crystal  symmetry  method  result
IrNbTi2  Ama2  DFT (r2SCAN)  Fermi-level DOS including spin-orbit effects 0.76 per eV per atom; cohesive energy per atom with spin-orbit coupling (SOC) 6.12 eV atom⁻¹
Tl2Mg5  Ibam  DFT (r2SCAN)  Fermi-level DOS including spin-orbit effects 0.34 per eV per atom
LiPa2Pt3  C2/m  DFT (r2SCAN)  Fermi-level DOS including spin-orbit effects 0.89 per eV per atom
PtNb4Ta4  I4/mmm  DFT (r2SCAN)  Fermi-level DOS including spin-orbit effects 0.74 per eV per atom; cohesive energy per atom with spin-orbit coupling (SOC) 6.97 eV atom⁻¹